First-principles data

β-ZrF4(100) slab, ligand transfer F* + Al(CH3)3 → CH3* + AlF(CH3)2, which hands CH3 to a top Zr atom (originally bonded to 6 F), 1.54 nm² surface cell | r2SCAN+rVV10 | Bader charge of the reacting Zr at the TS 2.77 e | Bader charge of the reacting F at the TS -0.86 e | Bader charge of the reacting Al at the TS 2.41 e | Bader charge of the reacting C at the TS -0.52 e